Calculated properties

Ca2HgCdSe4 [I-42m], temperature: 300 by Boltzmann equation in r²SCAN -> lattice thermal conductivity (κ_xx + κ_yy + κ_zz)/3 at 300 K (r2SCAN, BTE) 1.05 W m⁻¹ K⁻¹, lattice contribution to the thermal conductivity along the least conducting axis at 300 K, calculated by solving the BTE with the r²SCAN functional 0.68 W m⁻¹ K⁻¹, anisotropy factor κ_lat(max)/κ_lat(min) at T = 300 K from the BTE with the r2SCAN meta-GGA 1.81, average relative linewidth ⟨Γ/ω⟩ at 300 K from the r2SCAN phonon Boltzmann equation 3.70 %, fractional contribution of intermode tunnelling to κ_ph at T = 300 K from the phonon Boltzmann equation in r2SCAN 11.00 %